Simulation summary

## SF₄ adsorbate on a clean NiSi(010) substrate, space group Pnma (No. 62, standard setting), b shortest, 0.89 intact molecules per nm²
r2SCAN+rVV10 results
remark: the thin slab distorts; the surface is metastable, as it has a lower form; at best metastable, as a reacted form is lower in r2SCAN+rVV10
deformation energy of the substrate: 0.20 eV
ΔE_def of the adsorbate: 0.72 eV
interaction energy of the deformed adsorbate and surface: -2.29 eV
nonlocal dispersion contribution to the adsorption energy: -0.34 eV
change in zero-point vibrational energy on adsorption: 0.00 eV
highest adsorbate harmonic frequency: 698 cm⁻¹

## m-hafnium oxide, Nᵢ-Sn_Hf, charge +3, atom: O with 1 N at 1.43 Å and 3 Hf at 2.31 to 2.36 Å, 1.4 Å from the defect
PBEsol ΔSCF on r2SCAN geometries results
remark: such values missed their lab check
O 1s core-level shift relative to the same site in the perfect crystal: 2.71 eV
ΔEB(O 1s) relative to the perfect-crystal O site average: 2.95 eV